Computed values

According to r²SCAN+U+rVV10, W₂MoO₇ (P1̄) (remark: the magnetic order is undecided) has a maximum local magnetic moment of 1.69 Bohr magnetons, a Js of 0.00 T and a ferromagnetic stabilization energy relative to the lowest competing magnetic order of -10 meV per magnetic atom.
At the r2SCAN level, CrGa₄Ge (C2/m) shows a V/N of 19 Å^3/atom.
At the G0W0 from r²SCAN (with r²SCAN's spin-orbit coupling added) level, BiS₂ (Cmc2₁) shows a calculated minimum direct band gap (G0W0+SOC) of 1.14 eV and a calculated difference between the direct and fundamental band gaps (G0W0+SOC) of 0.08 eV.
According to r²SCAN+rVV10, ordered GaTe₀.₅S₀.₅ (P6₃mc) has a ΔEf of -0.5 eV/atom.
According to r2SCAN, Ba₃YInSb₄ (Pnma) has a ΔEf of -1.1 eV/atom.
According to r2SCAN, PbGe₂O₆(112̄1) (P321) has a surface energy of 1.2 J m-2.
At the HSE06 level, Sr₂SBr₂ (R3̄m) shows a calculated direct gap Eg^dir of 5.14 eV.
At the r2SCAN level, MgTi₂Se₄ (Fd3̄m) shows a maximum local magnetic moment of 0.87 Bohr magnetons, a Js of 0.14 T, an unsigned degree of spin polarisation at EF of 100 % and a ferromagnetic stabilization energy relative to the lowest competing magnetic order of 19 meV per magnetic atom.
According to r2SCAN, NbMn₃Ni₅ (R3) has a V/N of 12 Å^3/atom.
At the r²SCAN+rVV10 level, CuGaP (Pmm2) shows a ρ of 5.34 g cm⁻³, an energy relative to the most stable decomposition products of 28 meV per atom, a cohesive energy per atom of 3.89 eV/atom and a DOS(EF) of 0.12 per eV per atom.
At the r²SCAN+U level, MnFeIn₂O₆ (P6̄m2) shows an E(lowest collinear) − E(spin spiral) of 9.4 meV per magnetic atom, a twist rate of the spin spiral of 712 ° per nm, a real-space periodicity of the spiral magnetic order of 5 angstrom and a departure from collinearity between the closest mutually rotated neighbouring moments in the spiral of 60 deg.
At the r2SCAN level, MoRu2Cu (Cmcm) shows a V/N of 14 Å^3/atom.